DFT results

crystal  space group  theory  remark  result
rhombohedral intermetallic Pa2Fe3Co  R-3m  r2SCAN  -  intermediate-to-maximum principal plasma frequency ratio 1; solar absorptance of a flat surface 37 %; visible light transmittance of a film 10 nm thick 12 %; LSPR quality factor −ε′/ε″ (λ = 633 nm) 0.00; reflectance at 633 nm 62 %; polarization contrast in reflectance at 633 nm 3 points
BaMg2Ag4  I4/mmm  r2SCAN  -  intermediate-to-maximum principal plasma frequency ratio 0.93; solar absorptance of a flat surface 30 %; visible light transmittance of a film 10 nm thick 37 %; LSPR quality factor −ε′/ε″ (λ = 350 nm) 0.85; reflectance at 350 nm 54 %; polarization contrast in reflectance at 350 nm 4 points
LiZnGa  P63/mmc  r2SCAN  -  intermediate-to-maximum principal plasma frequency ratio 0.78; solar absorptance of a flat surface 27 %; visible light transmittance of a film 10 nm thick 19 %; LSPR quality factor −ε′/ε″ (λ = 300 nm) 1.86; reflectance at 300 nm 78 %; polarization contrast in reflectance at 300 nm 9 points
trigonal iridium telluride (IrTe5)  P-3m1  r2SCAN  -  intermediate-to-maximum principal plasma frequency ratio 1; solar absorptance of a flat surface 34 %; LSPR quality factor −ε′/ε″ (λ = 1550 nm) 0.00; reflectance at 1550 nm 64 %; polarization contrast in reflectance at 1550 nm 8 points
cubic intermetallic LiCuGa2  Fm-3m  r2SCAN+rVV10  -  intermediate-to-maximum principal plasma frequency ratio 1; solar absorptance of a flat surface 25 %; visible light transmittance of a film 10 nm thick 9 %; LSPR quality factor −ε′/ε″ (λ = 633 nm) 0.36; reflectance at 633 nm 72 %; polarization contrast in reflectance at 633 nm 0 points
hexagonal intermetallic Mg7Ga3  P6_3mc  r2SCAN  -  intermediate-to-maximum principal plasma frequency ratio 0.87; solar absorptance of a flat surface 21 %; visible light transmittance of a film 10 nm thick 18 %; LSPR quality factor −ε′/ε″ (λ = 300 nm) 2.45; reflectance at 300 nm 79 %; polarization contrast in reflectance at 300 nm 2 points
ε-Ti2N  P42/mnm  r2SCAN  -  intermediate-to-maximum principal plasma frequency ratio 0.61; solar absorptance of a flat surface 47 %; visible light transmittance of a film 10 nm thick 23 %; LSPR quality factor −ε′/ε″ (λ = 633 nm) 0.00; reflectance at 633 nm 49 %; polarization contrast in reflectance at 633 nm 4 points
orthorhombic intermetallic VRuRh6Ir  Cmmm  r2SCAN  -  intermediate-to-maximum principal plasma frequency ratio 0.98; solar absorptance of a flat surface 21 %; visible light transmittance of a film 10 nm thick 8 %; LSPR quality factor −ε′/ε″ (λ = 633 nm) 0.71; reflectance at 633 nm 78 %; polarization contrast in reflectance at 633 nm 1 points
rhombohedral bismuth antimonide (BiSb)  R-3m  r2SCAN+rVV10  -  intermediate-to-maximum principal plasma frequency ratio 1; solar absorptance of a flat surface 28 %; visible light transmittance of a film 10 nm thick 9 %; LSPR quality factor −ε′/ε″ (λ = 633 nm) 0.26; reflectance at 633 nm 72 %; polarization contrast in reflectance at 633 nm 6 points
tetragonal lithium titanium oxide (LiTiO2)  I4_1/amd  r2SCAN  -  intermediate-to-maximum principal plasma frequency ratio 0.90; solar absorptance of a flat surface 44 %; visible light transmittance of a film 10 nm thick 77 %; LSPR quality factor −ε′/ε″ (λ = 633 nm) 0.78; reflectance at 633 nm 69 %; red-green coordinate a* minus yellow-blue coordinate b* -60
trigonal V2CCl2  P-3m1  r2SCAN  only rough, in a semimetal  intermediate-to-maximum principal plasma frequency ratio 1
tetragonal barium iron zinc nitride (Ba4FeZnN2)  P4/mmm  r2SCAN  -  intermediate-to-maximum principal plasma frequency ratio 1; solar absorptance of a flat surface 59 %; visible light transmittance of a film 10 nm thick 45 %; LSPR quality factor −ε′/ε″ (λ = 633 nm) 0.00; reflectance at 633 nm 41 %; polarization contrast in reflectance at 633 nm 6 points
cubic intermetallic Sm2RhAg  Fm-3m  r2SCAN  -  intermediate-to-maximum principal plasma frequency ratio 1; solar absorptance of a flat surface 43 %; visible light transmittance of a film 10 nm thick 32 %; LSPR quality factor −ε′/ε″ (λ = 633 nm) 0.00; reflectance at 633 nm 43 %; polarization contrast in reflectance at 633 nm 0 points
AlB4  P6/mmm  r2SCAN  -  intermediate-to-maximum principal plasma frequency ratio 0.74; solar absorptance of a flat surface 31 %; visible light transmittance of a film 10 nm thick 74 %; LSPR quality factor −ε′/ε″ (λ = 350 nm) 0.00; reflectance at 350 nm 28 %; polarization contrast in reflectance at 350 nm 23 points
Ag3In8Ga  Pm-3m  r2SCAN  -  intermediate-to-maximum principal plasma frequency ratio 1; solar absorptance of a flat surface 18 %; visible light transmittance of a film 10 nm thick 18 %; LSPR quality factor −ε′/ε″ (λ = 633 nm) 1.51; reflectance at 633 nm 83 %; polarization contrast in reflectance at 633 nm 0 points
tetragonal Th4GeTeSe2  P4/mmm  r2SCAN+rVV10  -  intermediate-to-maximum principal plasma frequency ratio 1; solar absorptance of a flat surface 43 %; visible light transmittance of a film 10 nm thick 55 %; LSPR quality factor −ε′/ε″ (λ = 633 nm) 0.32; reflectance at 633 nm 42 %; polarization contrast in reflectance at 633 nm 0 points
triclinic titanium tantalum nitride (Ti5Ta3N9)  P1  r2SCAN  -  intermediate-to-maximum principal plasma frequency ratio 0.72; solar absorptance of a flat surface 34 %; visible light transmittance of a film 10 nm thick 51 %; LSPR quality factor −ε′/ε″ (λ = 633 nm) 1.37; reflectance at 633 nm 73 %; polarization contrast in reflectance at 633 nm 2 points
tetragonal strontium platinum aluminum arsenide (Sr2Pt7AlAs3)  I-4m2  r2SCAN  -  intermediate-to-maximum principal plasma frequency ratio 1; solar absorptance of a flat surface 44 %; visible light transmittance of a film 200 nm thick 0.00 %; LSPR quality factor −ε′/ε″ (λ = 555 nm) 0.17; reflectance at 555 nm 52 %; polarization contrast in reflectance at 555 nm 8 points
tetragonal intermetallic Ca8Mg2NiPt  P-4m2  r2SCAN  -  intermediate-to-maximum principal plasma frequency ratio 1; solar absorptance of a flat surface 30 %; visible light transmittance of a film 10 nm thick 47 %; LSPR quality factor −ε′/ε″ (λ = 633 nm) 1.24; reflectance at 633 nm 72 %; polarization contrast in reflectance at 633 nm 0 points
rhombohedral calcium zirconium phosphide (CaZr4P5)  R-3m  r2SCAN  -  intermediate-to-maximum principal plasma frequency ratio 1; solar absorptance of a flat surface 49 %; visible light transmittance of a film 200 nm thick 0.00 %; LSPR quality factor −ε′/ε″ (λ = 555 nm) 0.00; reflectance at 555 nm 34 %; polarization contrast in reflectance at 555 nm 2 points
cubic intermetallic Cd2In3  I-43d  r2SCAN  -  intermediate-to-maximum principal plasma frequency ratio 1; solar absorptance of a flat surface 13 %; visible light transmittance of a film 10 nm thick 21 %; LSPR quality factor −ε′/ε″ (λ = 633 nm) 2.17; reflectance at 633 nm 87 %; polarization contrast in reflectance at 633 nm 0 points
hexagonal samarium aluminum carbide (SmAl2C2)  P6_3/mmc  r2SCAN  -  intermediate-to-maximum principal plasma frequency ratio 0.75; solar absorptance of a flat surface 65 %; visible light transmittance of a film 200 nm thick 2 %; LSPR quality factor −ε′/ε″ (λ = 555 nm) 0.00; reflectance at 555 nm 36 %
TiW2Re  F-43m  r2SCAN  -  intermediate-to-maximum principal plasma frequency ratio 1; solar absorptance of a flat surface 38 %; visible light transmittance of a film 10 nm thick 20 %; LSPR quality factor −ε′/ε″ (λ = 633 nm) 0.00; reflectance at 633 nm 55 %; polarization contrast in reflectance at 633 nm 0 points
rhombohedral intermetallic La2Cd17  R-3m  r2SCAN  -  intermediate-to-maximum principal plasma frequency ratio 0.99; solar absorptance of a flat surface 32 %; visible light transmittance of a film 10 nm thick 17 %; LSPR quality factor −ε′/ε″ (λ = 633 nm) 0.46; reflectance at 633 nm 68 %; polarization contrast in reflectance at 633 nm 1 points